* clean p(2×2)-reconstructed Si₀.₅Ge₀.₅(100) surface with asymmetric dimers, surface Ge atom (bonded to 2 Ge and Si, and to W of the adsorbate; 0.5 Å below the adsorbate-free surface's top heavy atom) beside reacted WF6 (split into F5W (on Ge and Si) and F (on Si)), surface concentration Γ = 0.82 nm⁻²: HSE06 ΔSCF on r2SCAN+rVV10 geometries (remark: its lab check passed, but had no case like this; one random arrangement of the alloy; a 3p hole stands in for the 3d one; other products may be lower; less sure, as electrons probably drifted into a level that the hole pulls down) core-level Ge 3d5/2 binding energy (from the vacuum level of the adsorbate-free surface, calibrated to one measured line) 34.23 eV, core-level Ge 3d5/2 binding-energy shift (relative to the substrate's own line) 0.29 eV
* Ge(100)-(2×1), with one H on each dimer atom, surface Ge atom (bonded to 3 Ge, and to Zn of the adsorbate; 0.1 Å above the adsorbate-free surface's top heavy atom) beside the adsorbed product of the step Ge-H* + ZnEt2 → Ge-ZnEt* + C2H6, coverage 0.78 per nm²: r2SCAN ΔSCF on r2SCAN+rVV10 geometries (remark: its lab check passed, but had no case like this; a 3p hole stands in for the 3d one; the product may have lower forms) core-level Ge 3d5/2 binding energy (from the vacuum level of the adsorbate-free surface, calibrated to one measured line) 33.46 eV, core-level Ge 3d5/2 binding-energy shift (relative to the substrate's own line) -0.20 eV, initial-state part of the Ge 3d5/2 shift (relative to the substrate's own line) -0.26 eV, final-state (screening) part of the Ge 3d5/2 shift (relative to the substrate's own line) 0.06 eV